Simulation summary

## La3NiAl3Ge2 in P-62m
r2SCAN results
remark: metallic, and in good metals electrons carry most of the heat
bulk-to-shear modulus ratio: 2.09
speed of sound (longitudinal): 4.57 km/s
S-wave velocity V_S: 2.47 km/s
average speed of sound: 2.76 km/s
Debye temp.: 291 K
minimum lattice thermal conductivity: 0.67 W/m·K